crystal, space group, system, theory, remark, result, expt.
NbMoRu2Co2, P-6m2, 1 + 1 superlattice, r2SCAN, -, power reflection coefficient at 589 nm 67.34 %; n(193 nm) 0.985, -
orthorhombic palladium monosilicide, -, -, AM05, doubtful: it includes the strain energy of another functional's geometry, E_f -0.64 eV atom⁻¹, formation enthalpy -54 kJ/mol